First-principles data

Crystal & Space group & System & Functional & Remark & Result \\
\hline
interfacial P in the Rh(111)/Si3N4(0001) coincidence interface (beta polymorph of Si3N4) & - & interfacial solute density of one atom per 1.56 nm², 25:3 surface cells in coincidence at 30°, Si3N4 side strained by 2% and 2% & RPBE & not checked against measurements; an idealized interface, with no sites tried inside the Si3N4 & solute binding energy at the most stable site relative to a substitutional site in bulk Rh, negative if bound -1.75 eV \\
acac(ads) + H2O(ads) → Hacac(ads) + OH(ads) on Ru(10-11) & - & Hacac: acetylacetone (enol), acac: acetylacetonate & harmonic transition-state theory on r2SCAN+rVV10//rev-vdW-DF2 & the same calculation in rev-vdW-DF2 missed its lab check on barriers; the saddle is mainly another motion than the bond's breaking & log10 k_fwd (s⁻¹ per site, unit coverages) at 200 °C 5.2; log10 k_fwd (s⁻¹ per site, unit coverages) at 300 °C 6.4; log10 k_fwd (s⁻¹ per site, unit coverages) at 400 °C 7.2; log10 of the reverse rate constant in s⁻¹ at 300 °C, per site at unit coverages 8.0 \\
amorphous In-Ga oxide (In:Ga = 3:1) & - & In atom (bonded to 6 O at 2.11 to 2.24 Å), defect-free, quenched sample 4 & HSE06 on r2SCAN geometries & such values missed their lab check, which had only other elements; a learned potential made the glass & ¹¹⁵In C_Q 175 MHz \\
ZnInGaO4 (zinc indium gallium oxide) & R3m & P_In defect & r²SCAN & - & nearest-neighbor P-O distance (charge state +2) 1.78 Å; displacement of P from the lattice site in charge state +2 0.02 Å \\
CH3CH(CH3)O* on Mo(110) & - & - & rev-vdW-DF2 & - & shortest O–Mo bond length between adsorbate and surface 2.14 Å; max. C-C bond length (adsorbate) 1.52 Å; C-O bond length of the adsorbed species 1.48 Å \\
S substituting for Co at the coincidence interface of Si-terminated CoSi2(111) with two sheets of graphene & - & 1 solute per 1.10 nm², 3:7 surface-cell coincidence, twist 10.9°, graphene strain 0.1% and 0.1% & r2SCAN+rVV10 & the same calculation in r2SCAN missed its lab check; an idealized interface, with no sites tried inside the graphene & Rice-Wang ΔW_sep per solute, solute retained on the cleaved CoSi2 surface (< 0 embrittling) -0.45 eV; segregation-induced change in W_sep per unit area (solute staying on the CoSi2 fracture surface) -0.07 J m-2 \\
amorphous SiO2 with 4.1 OH/nm² & - & reaction O-[C5H13O2Si]* + RuCp2 → O-Ru(C5H5)* + [C5H13O2Si]C5H5 (RuCp2 = bis(cyclopentadienyl)ruthenium) at a full inhibitor layer of trimethoxy(propyl)silane (bound by Si(nPr)(OMe)3 + H* → SiC5H13O2* + CH4O; 2.8 per nm²), less one molecule per cell,, surface cell area 1.45 nm² & rev-vdW-DF2//r2SCAN+rVV10 & not checked against measurements; one patch of a glass that a learned potential made; the slab has a lower form & reaction energy with the products still adsorbed, referenced to the separated reactants 3.01 eV \\
SiO2/Si(110) stack & - & Si atom (bonded to 3 O at 1.63 to 1.64 Å and 1 Si at 2.55 Å; 1.4 Å from the defect's centre; 4.5 Å into the amorphous SiO2 from the interface) at an O vacancy (charge 0; 5.5 Å into the amorphous SiO2 from the interface) in a stack & HSE06 ΔSCF & atoms' shifts narrowly missed their lab check; one small model of the interface; the frozen core made Si's shifts 12% too large in test molecules & E_B(Si 2p, with defect) − E_B(Si 2p, same atom without defect) -0.57 eV \\